First-principles data

* β-Si3N4(0001) with 6.0 NH2 and 6.0 NH per nm², reaction N-H* + Ru(EtCp)2 → N-Ru(EtCp)* + EtCpH (first ligand exchange), 1.50 nm² cell: transition-state theory on r²SCAN+rVV10 (remark: this method missed its lab check on barriers) lg(k/s⁻¹), adsorbed state → TS, at 100 °C -25.1, lg(k/s⁻¹), adsorbed state → TS, at 200 °C -17.1, lg(k/s⁻¹), adsorbed state → TS, at 300 °C -12.0, lg(k/s⁻¹), adsorbed state → TS, at 400 °C -8.3
* SiH2N(C(CH3)(NCH3))(CH3)* on NiSi2(111) (Si-terminated): rev-vdW-DF2 (remark: this method missed its lab check) formation energy relative to CH4(g), NH3(g), SiH4(g) and H2(g) 2.66 eV
* amorphous In-Ga-O with In:Ga = 3:1, O atom (neighbours Ga at 1.81 Å (which has 4 O), In at 2.12 Å (5 O), In at 2.16 Å (5 O); 3.39 Å from the defect) at an O vacancy (charge 0; the missing O was bonded to 4 In; nearest metals In at 1.9 Å, In at 2.1 Å, In at 2.3 Å, In at 3.0 Å and Ga at 3.2 Å): DFT (r2SCAN) (remark: such values missed their lab check; a learned potential made the glass; it may ionize in a larger cell) ¹⁷O quadrupolar coupling constant C_Q 5.26 MHz, electric field gradient asymmetry parameter 0.23
* gas-phase ion-pair formation e⁻ + c-C4HF7 → c-C4F7⁺ + H⁻ + e⁻, parent molecule: heptafluorocyclobutane: ωB97M-V//ωB97X-D3(BJ) (remark: not checked against measurements) thermodynamic threshold (T = 0 K) 13.50 eV
* Al at the Σ9 (114)[1-10] symmetric tilt grain boundary in fcc Rh, substituting for Rh 0.7 Å from the boundary plane, one solute atom per 1.23 nm²: DFT (r2SCAN) (remark: this method missed its lab check) energy of the segregated solute minus that of the solute on a substitutional site in bulk Rh -0.14 eV
* e + MoSCl → S + MoCl+ + 2e (dissociative ionization, gas phase): CCSD(T)//ωB97X-D3(BJ) (remark: not checked against measurements; some of this molecule's thresholds have a large triples correction) thermodynamic threshold (T = 0 K) 12.64 eV
* Ruddlesden-Popper Sr2TiO4 with 2 Sn for Ti in 4 formula units, lowest arrangement found, stress-free, space group P21/c: DFT-PBEsol (remark: not checked against measurements) lowest optical phonon frequency ω(Γ) for the 28-atom cell with no LO-TO correction 65 cm^-1, frequency of the highest zone-center optical mode (28 atoms per cell, no LO/TO splitting) 784 cm^-1
* IrAl (Pm-3m), (100) surface, 17.9 Å slab, with a stepped cut in a cell of 4.23 × 4.23 Å, for the outermost Al atom: DFT (r2SCAN) Bader effective charge Q 1.65 e, d_min(Al-Ir) 2.477 Å
* dissociation step *CCHCHCHC → *CHCHCHC + *C on the (111) facet of Al3Sc terminated by both Al and Sc: RPBE//rev-vdW-DF2 activation energy from the adsorbed reactant 1.53 eV
* the aqueous oxidation of the Ge-Ge bond of Ge(GeH3)F2-GeH3 (a cluster model of germanium) by peracetic acid, 3 further explicit waters, etchant at 1 mol/L, multistep oxidation: PBE0-D3(BJ)/SMD//B3LYP-D4 (remark: this method missed its lab check) ΔG of the reactant complex vs. separated reactants (25 °C) 25.0 kJ/mol, ΔG of the adduct intermediate with respect to the separate reactants at 25 °C 43.5 kJ/mol, relative free energy ΔG of transition state 2 (Ge–O formation with rupture of Ge–Ge and O–O) at 25 °C with the separated reactants taken as zero 96.1 kJ/mol, ΔG of the product complex vs. separated reactants (25 °C) -343.2 kJ/mol
* lone Mo adatom on two epitaxial Ag monolayers strained to the in-plane lattice of the underlying W(110): r²SCAN+rVV10 (remark: a lower site may have been missed; the added element's arrangement is assumed) adatom–Ag bond length (shortest) at the most stable site 2.83 Å, adatom z coordinate at its ground-state site, with the clean surface's topmost atom at z = 0 2.14 Å, net Bader charge at the lowest-energy adsorption site 0.37 e, magnitude of the adatom's Hirshfeld magnetic moment (spin only) at the lowest-energy site 4.55 Bohr magnetons
* one N atom replacing one O atom in a-InGaZnO4 at a reduced density of 5.24 g/cm³, at an O site originally bonded to Ga at 1.82 Å, Ga at 1.89 Å, Zn at 2.03 Å, Fermi level at the conduction band minimum, against ½N2 and ½O2: HSE06 (relaxed in HSE06) (remark: a learned potential made the glass; not checked against measurements, and a related check on crystals missed; one site in one model) E_f (q = +1) 6.21 eV, E_f (q = 0) 4.69 eV, E_f (q = -1) 3.81 eV
* polar orthorhombic (Pca21) HfO2 with Sc on 3.12% of the cation sites and Nb on 3.12% of the cation sites, stress-free, one quasi-random Hf30ScNbO64 cell: DFT-PBEsol (remark: not checked against measurements) average high-frequency dielectric constant ε_∞ 5.21
* gaseous Hf(MeCp), name: (methylcyclopentadienyl)hafnium: B2GP-PLYP-D3(BJ)//ωB97X-D3(BJ) (remark: not checked against measurements; a ground state's spin is unsure; spin-contaminated; more diffuse functions might bind the anion more) vertical detachment energy (VDE) of the anion 0.27 eV
* reaction GeHI(g) → GeH(g) + I(g): r²SCAN-D4//ωB97X-D3(BJ) (remark: not checked against measurements) D_0 2.88 eV
* polar Pca2₁ phase of Hf0.5Zr0.5O2 with 6.25 cat.% Ge, (111) film at -1% biaxial strain, one quasi-random Hf15Zr15Ge2O64 cell, uniform polarization reversal with oxygen crossing the cation planes, through Pbcm: HSE06 on r²SCAN+rVV10 geometries (remark: not checked against measurements) transition-state energy for polarization switching, relative to the initial polar state 184.3 meV per formula unit
* Al(CH3)Cl2* → AlCl2* + CH3* on Cu(111): harmonic transition-state theory on rev-vdW-DF2 (remark: this method missed its lab check on barriers) log10 k_fwd (s⁻¹) at 200 °C 5.0, log10 k_fwd (s⁻¹) at 300 °C 6.3, log10 k_fwd (s⁻¹) at 400 °C 7.2, lg(k_rev/s⁻¹) at 300 °C, site-normalised, unit coverages 10.6, log10 of the reactive uptake coefficient per gas-surface collision at T = 300 °C -0.5
* clean InAs(001)-β2(2×4), reaction AsH3(g) → AsH2* + H* (dissociative adsorption) at the two atoms of one dimer (bare As and bare As), the dimer is a top one, 2.96 nm² cell: transition-state theory on RPBE//r²SCAN+rVV10 (remark: r2SCAN+rVV10 missed its lab check on barriers; the saddle may be that of another motion) log10 of the reaction rate per free site in s⁻¹ from the gas at 1 Torr and 400 °C -5.2, log10 of the reaction rate per free site in s⁻¹ from the gas at 1 Torr and 550 °C -3.6, log10 of the reaction rate per free site in s⁻¹ from the gas at 1 Torr and 700 °C -2.5, log10[k(400 °C)/s⁻¹], starting from an intermediate 3.1
* bare monoclinic HfO2(-111), Cl atom (bonded to O of the surface) of reacted Cl2 (split into Cl (on O) and Cl (on Hf)), coverage 0.76 per nm²: r²SCAN ΔSCF on r²SCAN+rVV10 geometries (remark: not checked against measurements; other products may be lower) initial-state term of ΔE_B(Cl 2p3/2) relative to Cl bonded to Cl in gaseous Cl2 0.06 eV
* IrOF3 + F⁻ channel of DEA to gaseous IrOF4: ωB97M-V//ωB97X-D3(BJ) (remark: not checked against measurements) thermodynamic threshold (T = 0 K) -0.83 eV
* CdTe (F-43m), perfect 60° dislocation, Burgers vector 1/2⟨110⟩, line along ⟨110⟩, glide plane (111), lowest core structure found, dipole array with cores 22 Å apart: HSE06 on r²SCAN geometries (remark: this method missed its lab check) topmost filled level over both cores, measured from the top of the bulk valence band, at a bulk gap of 1.52 eV 0.61 eV, lowest unoccupied level relative to the bulk VBM (over both cores, bulk band gap 1.52 eV) 1.43 eV
* [Cu(NH2OH)(H2O)5]2+ (solvent: water), octahedral, doublet, ligand bound by 1 amine N, protonated at O on N; ligand, in any protonation state: hydroxylamine: ωB97M-V/SMD//B3LYP-D4 with no outer waters IAO net charge q(Cu) 1.43 e, partial charge of the coordinated NH2OH group in the intrinsic atomic orbital basis 0.12 e, IAO charge per coordinated H2O (avg.) 0.09 e, max q_IAO(H) 0.443 e, electron spin population at the copper centre 0.77
* process e⁻ + SiH2(OH2) → SiH2⁻ + H2O (DEA, gas phase): PBE0-D3(BJ)//ωB97X-D3(BJ) (remark: not checked against measurements) thermodynamic threshold (T = 0 K) -0.60 eV
* HfN (Fm-3m), Ni incorporated on the Hf sublattice (Ni_{Hf}), rich limits set by the pure elements or spontaneous vacancies, ignoring other compounds: optB86b-vdW on r²SCAN geometries (remark: not checked against measurements) defect formation energy of dissolved Ni, Hf-rich chemical potentials, bulk Ni reference 2.85 eV, defect formation energy of dissolved Ni, N-rich chemical potentials, bulk Ni reference 1.19 eV